Calculated properties

According to PBE, a (001) film of HfNi4As2 (about 8 Å thick (on the ordered crystal's own axes), with Fe for the outermost Ni) has a DOS within ~0.2 eV of E_F of 1.012 states/eV per atom, a near-E_F spin polarization of -56.39 % and a largest atomic spin magnetic moment of 2.573 μB.
At the PBEsol level, the orthorhombic osmium diboride(100) surface [Pmmn, #59] (7.2 Å film) shows a DOS within ~0.2 eV of E_F of 0.321 states/eV per atom.
At the LDA level, the (100) surface of WMoSi4 [C2/m] (11.7 Å film) shows a DOS within ~0.2 eV of E_F of 0.427 states/eV per atom.
According to PBE+D3(BJ), a 2D form of BCGeV [R3m, #160] (1 layer) has a DOS within ~0.2 eV of E_F of 0.411 states/eV per atom.
According to LDA, the AlMoTi₂(110) surface [Fm3̄m, #225] (6.7 Å film) has a DOS within ~0.2 eV of E_F of 1.123 states/eV per atom.
According to PBEsol+SOC, the (001) surface of Zr2Ag [I4/mmm] (17.9 Å film) has a DOS within ~0.2 eV of E_F of 1.054 states/eV per atom.
At the PBEsol level, the AgAl₃(111) surface [Pm3̄m, #221] (11.6 Å film) shows a DOS within ~0.2 eV of E_F of 0.426 states/eV per atom.
At the PBE level, the N₅NbTi₄(001) surface [Immm, #71] (7.6 Å film) shows a DOS within ~0.2 eV of E_F of 0.617 states/eV per atom.
At the r²SCAN+rVV10 level, PtCoO2 [R-3m] (remark: doubtful) shows a DOS within ~0.2 eV of E_F of 0.124 states/eV per atom.
According to revPBE, the fcc palladium(001) surface (9.8 Å film) has a DOS within ~0.2 eV of E_F of 2.113 states/eV per atom.
According to r²SCAN, the CoCu₂(100) surface [C2/m, #12] (12.2 Å film) has a DOS within ~0.2 eV of E_F of 0.612 states/eV per atom, a near-E_F spin polarization of -50.76 % and a largest atomic spin magnetic moment of 1.940 μB.
At the PBE level, the ClNTi₂(101̄0) surface [P3̄m1, #164] (10.5 Å film) shows a DOS within ~0.2 eV of E_F of 0.538 states/eV per atom.